[AM05] YRh2Ga2 (Cmme): density of electronic states g(E) within roughly 0.4 eV on either side of the Fermi level = 0.511 states/eV per atom
[PBEsol] ZrGe3, (001) film, about 10 Å thick, with Y for the outermost Zr: WF = 4.02 eV
[HSE06] monoclinic Al5As3Sb2(010) surface (Cm, No. 8), 6.2 Å slab: calculated energy gap = 0.73 eV
[r2SCAN] MgCdTeS (Cm): Hill-averaged shear modulus G_H = 16.00 GPa, isotropic Young's modulus in the Voigt–Reuss–Hill (VRH) scheme = 43.19 GPa, ΔH_mix relative to MgCdTe2 (Cm) and MgCdS2 (Cm) = 51.45 meV atom⁻¹, Hill-averaged Poisson ratio = 0.350, polycrystalline longitudinal elastic wave velocity v_l = 4.033 km s⁻¹, transverse acoustic velocity v_T in polycrystalline form = 1.938 km s⁻¹
[HSE06] orthorhombic Cu3BaO4 (Cmmm, No. 65), In substituting for Cu (site 2 of 2), 1/12 substitution (remark: doubtful): calculated widest gap in the density of states around E_F = 2.052 eV, calculated HOMO-LUMO gap = 0.000 eV, cell spin magnetic moment = 4 μB, maximum spin magnetic moment on a single atom = 0.652 μB
[HSE06] cubic ZnNi7 (Fm-3m, No. 225) (remark: doubtful: the cells may be in different spin or electronic states, so their differences needn't come from the stated change): maximum spin magnetic moment on a single atom = 1.106 μB
[HISS] monoclinic Sn2InPd2RhY3 (Cm, No. 8), neutral interstitial Pd, 27-atom host supercell: density of electronic states g(E) within roughly 0.4 eV on either side of the Fermi level = 0.342 states/eV per atom
[HSE06] trigonal Mg8Hg4TeS7Se4 (P3m1, No. 156) (remark: doubtful: it includes the strain energy of another functional's geometry): ΔH_mix relative to HgMg2S2Se (P3m1) and HgMg2Te2Se (P3m1) = 2.091 meV atom⁻¹
[AM05] Cd4HgZnSe6 (P3m1), neutral Se interstitial, 48-atom cell: calculated HOMO-LUMO gap = 0.000 eV
[PBEsol] Zr5Ti3N8 (Cmm2), Ta substituting for Zr (site 1 of 4), 1 in 10: substitutional energy = 1.25 eV
[LDA] triclinic BiI2Br (P1, No. 1): electron effective mass m* = 0.50 m₀
[optB86b-vdW] orthorhombic Sn3Pb5Te8 (Cmmm, No. 65), neutral Sn vacancy defect (site 2 of 2), supercell size: 32 atoms, reference: pure elements (remark: doubtful: it includes the strain energy of another functional's geometry): formation energy E_f = 1.73 eV
[LDA] ScCaSe2, thin (100)-oriented layer, slab thickness ca. 8 Å, Miller indices {110} referred to the underlying cubic lattice: WF = 3.17 eV
[PBEsol+D3(BJ)] AsP3, Pb substituting for As in a sheet, 1/12 substitution (remark: doubtful: it includes the strain energy of another functional's geometry): substitutional energy = 1.04 eV
[r²SCAN+D3(BJ)+SOC] distorted perovskite strontium hafnium sulfide(100) surface, 7.0 Å slab: ionization potential (IP) = 6.25 eV
[MACE-MPA-0 (machine-learned potential)] tetragonal Ru3TaSi2 (P4/mmm, No. 123), neutral C interstitial, supercell size: 24 atoms, reference: pure elements: formation energy E_f = -0.37 eV